Simulation summary

HSE06 on r2SCAN+rVV10 geometries run on rutile TiO₂ with 1 Ti replaced by Al and 1 interstitial hydrogen in a supercell of 8 formula units, lowest-energy arrangement considered, (110) film with in-plane lattice parameters fixed to those of MoO₂, SG P1 (remark: not checked against measurements) finished: computed band gap = 3.92 eV
HSE06 on r2SCAN+rVV10 geometries run on polar orthorhombic (Pca21) Hf0.5Zr0.5O2 with Si on 6.25% of the cation sites, (001) film at -2% biaxial strain, one quasi-random Hf15Zr15Si2O64 cell, lowest unconstrained path found for polarization reversal in 32 formula units finished: computed band gap (at the transition state) = 5.64 eV
r2SCAN run on ZrO₂ in the tetragonal P42/nmc phase with 9.38% silicon substitution on the cation sublattice, relaxed lattice parameters and positions (zero stress), one Zr₂₉Si₃O₆₄ SQS, no configurational averaging (remark: not checked against measurements) finished: computed band gap (counting any defect levels) = 4.57 eV
DD-PBE0 on r2SCAN+rVV10 geometries run on perovskite SrHfO3 with 1 Hf vacancy and 2 O vacancies in 8 formula units, lowest arrangement found, stress-free, space group P1 (remark: not checked against measurements) finished: computed band gap = 5.08 eV
r2SCAN run on ZrO₂:(Al,F) in the polar Pca2₁ phase, 3.12% cation-site Al and 1.56% anion-site F, relaxed lattice parameters and positions (zero stress), one Zr₃₁AlO₆₃F SQS, no configurational averaging (remark: not checked against measurements) finished: computed band gap (counting any defect levels) = 4.45 eV
r2SCAN+rVV10 run on (La, Al) co-substituted perovskite CaTiO₃ (1 La on Ca sites and 1 Al on Ti sites per 8 formula units), one SQS realization, zero-stress geometry, s.g. P1 (remark: not checked against measurements) finished: computed band gap = 2.68 eV
LDA run on m-phase ZrO₂ (P21/c) containing strontium at 3.12% and tantalum at 6.25% of all cations, relaxed lattice parameters and positions (zero stress), one Zr₂₉Ta₂SrO₆₄ SQS, no configurational averaging (remark: not checked against measurements) finished: computed band gap (counting any defect levels) = 3.52 eV
HSE06 on r2SCAN+rVV10 geometries run on Ba-doped antipolar orthorhombic Pbca Hf₀.₅Zr₀.₅O₂ with 9.38% Ba on the cation sites and 4.69% charge-compensating O vacancies on the O sites, relaxed lattice parameters and positions (zero stress), one Zr₁₅Hf₁₄Ba₃O₆₁ SQS, no configurational averaging (remark: not checked against measurements) finished: computed band gap (counting any defect levels) = 5.21 eV
r2SCAN+rVV10 run on (Sr, Hf)-codoped w-AlN with Sr on 4.17% and Hf on 4.17% of cation sites, relaxed lattice parameters and positions (zero stress), one Al₄₄Sr₂Hf₂N₄₈ SQS, no configurational averaging (remark: the same calculation in HSE06 missed its lab check) finished: computed band gap (counting any defect levels) = 3.75 eV
HSE06 on r2SCAN+rVV10 geometries run on polar Pca2₁ orthorhombic Hf₀.₅Zr₀.₅O₂, biaxially strained (+1%) (111) film, single Hf₁₆Zr₁₆O₆₄ SQS, coherent polarization reversal by exchange of the polar and nonpolar spacer layers (remark: another path to the same state is lower) finished: computed band gap (at the transition state) = 6.23 eV
HSE06 on r2SCAN+rVV10 geometries run on polar orthorhombic (Pca21) ZrO₂ with Ti on 6.25% of the cation sites, biaxially strained (-1%) (111) film, single Zr₃₀Ti₂O₆₄ SQS, coherent polarization reversal by exchange of the polar and nonpolar spacer layers finished: computed band gap (at the transition state) = 4.77 eV
HSE06 run on (Ca, Zr)-codoped w-Al₀.₇₅Sc₀.₂₅N with Ca on 4.17% and Zr on 4.17% of cation sites, relaxed lattice parameters and positions (zero stress), one Al₃₂Sc₁₂Zr₂Ca₂N₄₈ SQS, no configurational averaging (remark: this method missed its lab check) finished: computed band gap (counting any defect levels) = 4.16 eV
LDA run on rutile TiO2 with 1 Mg for Ti and 2 interstitial H in 8 formula units, lowest arrangement found, stress-free, space group Cm (remark: not checked against measurements) finished: computed band gap = 2.45 eV
LDA run on monoclinic (P21/c) HfO2 with Ta on 3.12% of the cation sites and N on 1.56% of the anion sites, stress-free, one quasi-random Hf31TaO63N cell (remark: not checked against measurements) finished: computed band gap (counting any defect levels) = 3.59 eV
HSE06 on r2SCAN+rVV10 geometries run on monoclinic (P21/c) ZrO2 with In on 6.25% of the cation sites and compensating vacancies on 1.56% of the O sites, clamped to the polar phase's (001) plane at -2% biaxial strain, in its own lowest orientation, one quasi-random Zr30In2O63 cell (remark: not checked against measurements) finished: computed band gap (counting any defect levels) = 4.94 eV
LDA run on zincblende AlN with 8.33% La cation substitution, relaxed lattice parameters and positions (zero stress), one Al₄₄La₄N₄₈ SQS, no configurational averaging (remark: the same calculation in HSE06 missed its lab check) finished: computed band gap (counting any defect levels) = 2.57 eV
PBEsol run on ZrO₂ in the polar orthorhombic Pca2_1 structure with Nb replacing 12.5% of the cations and 3.12% of the cation sites left empty for charge compensation, relaxed lattice parameters and positions (zero stress), one Zr₂₇Nb₄O₆₄ SQS, no configurational averaging (remark: not checked against measurements) finished: computed band gap (counting any defect levels) = 2.98 eV
HSE06 on r2SCAN+rVV10 geometries run on wurtzite Al₀.₇₅Sc₀.₂₅N containing 16.7 at.% yttrium relative to total cations, (0001) epitaxial film, -2% biaxial strain, alloy modeled by one Al₂₈Sc₁₂Y₈N₄₈ SQS (remark: this method missed its lab check) finished: computed band gap (counting any defect levels) = 4.26 eV
HSE06 on r2SCAN+rVV10 geometries run on gadolinium-doped Hf₀.₅Zr₀.₅O₂ in the polar Pca2_1 phase, Gd on 6.25% of cation sites with compensating V_O on 1.56% of O sites, (111)-oriented film at +3% biaxial strain, single Hf₁₅Zr₁₅Gd₂O₆₃ special quasirandom structure, lowest unconstrained polarization-switching path found for 32 formula units (remark: 4f levels left out) finished: computed band gap (at the transition state) = 5.03 eV
HSE06 on r2SCAN+rVV10 geometries run on polar orthorhombic (Pca21) Hf₀.₅Zr₀.₅O₂ with Ti on 6.25% of the cation sites, in-plane lattice fixed to the polar phase's (001) plane at -1% biaxial strain, most stable orientation of this phase, one Hf₁₅Zr₁₅Ti₂O₆₄ special quasirandom structure (remark: not checked against measurements) finished: computed band gap (counting any defect levels) = 4.71 eV
HSE06 on r2SCAN+rVV10 geometries run on zinc blende AlN co-doped with 8.33% Ca and 8.33% Zr on the cation sites, relaxed lattice parameters and positions (zero stress), one Al₄₀Ca₄Zr₄N₄₈ SQS, no configurational averaging (remark: this method missed its lab check) finished: computed band gap (counting any defect levels) = 3.05 eV
PBEsol run on zinc blende AlN with Zn on 6.25% of the cation sites and Mo on 2.08% of the cation sites, stress-free, one quasi-random Al44Zn3MoN48 cell (remark: the same calculation in HSE06 missed its lab check) finished: computed band gap (counting any defect levels) = 1.39 eV
HSE06 on r2SCAN+rVV10 geometries run on polar orthorhombic (Pca21) Hf₀.₅Zr₀.₅O₂ with Ce on 18.8% of the cation sites, zero stress, single Hf₁₃Zr₁₃Ce₆O₆₄ SQS cell, homogeneous polarization switching with polar and spacer layers interchanged finished: computed band gap (at the transition state) = 3.95 eV
HSE06 on r2SCAN+rVV10 geometries run on rock-salt MgO with 6 Be for Mg in 16 formula units, one quasi-random cell, stress-free, space group P1 (remark: not checked against measurements; the rock-salt cell is probably only metastable; the rock-salt cell is far from its ideal form) finished: computed band gap = 5.98 eV
HSE06 run on wz-GaN containing compensating V_cation (2.08% of cation sites) and V_N (2.08% of N sites), unstrained Ga₄₇N₄₇ supercell (remark: this method missed its lab check) finished: computed band gap (counting any defect levels) = 1.82 eV
HSE06 on r2SCAN+rVV10 geometries run on wurtzite AlN with Mg on 25% of the cation sites and Ta on 12.5% of the cation sites, (0001) film at 0% biaxial strain, one quasi-random Al30Mg12Ta6N48 cell (remark: this method missed its lab check) finished: computed band gap (counting any defect levels) = 2.75 eV
PBEsol run on rutile TiO2 with 1 Ge for Ti in 8 formula units, (110) film clamped to the lattice of IrO2, space group Cm (remark: not checked against measurements; for one orientation of the dopants) finished: computed band gap = 1.93 eV
PBEsol run on wurtzite GaN with Y on 33.3% of the cation sites, (0001) film at -3% biaxial strain, one quasi-random Ga32Y16N48 cell (remark: the same calculation in HSE06 missed its lab check) finished: computed band gap (counting any defect levels) = 1.89 eV
LDA run on ZrO₂ in the tetragonal P42/nmc structure with Ba replacing 3.12% of the cations, charge-balanced by vacancies on 1.56% of the O sites, in-plane lattice fixed to the polar phase's (001) plane at -1% biaxial strain, most stable orientation of this phase, one Zr₃₁BaO₆₃ special quasirandom structure (remark: not checked against measurements) finished: computed band gap (counting any defect levels) = 3.88 eV
HSE06 on r2SCAN+rVV10 geometries run on monoclinic ZrO₂ of space group P21/c doped with Al (6.25% of cation sites) and Ce (3.12% of cation sites), compensated by vacancies on 1.56% of O sites, relaxed lattice parameters and positions (zero stress), one Zr₂₉Al₂CeO₆₃ SQS, no configurational averaging (remark: not checked against measurements) finished: computed band gap (counting any defect levels) = 3.93 eV
HSE06 run on monoclinic (P21/c) ZrO2 with Mg on 3.12% of the cation sites and Nb on 6.25% of the cation sites, stress-free, one quasi-random Zr29Nb2MgO64 cell (remark: not checked against measurements) finished: computed band gap (counting any defect levels) = 4.63 eV
PBEsol run on Be/O co-substituted wurtzite AlN (8.33% of cation sites Be, 8.33% of anion sites O), relaxed lattice parameters and positions (zero stress), one Al₄₄Be₄N₄₄O₄ SQS, no configurational averaging (remark: the same calculation in HSE06 missed its lab check) finished: computed band gap (counting any defect levels) = 4.02 eV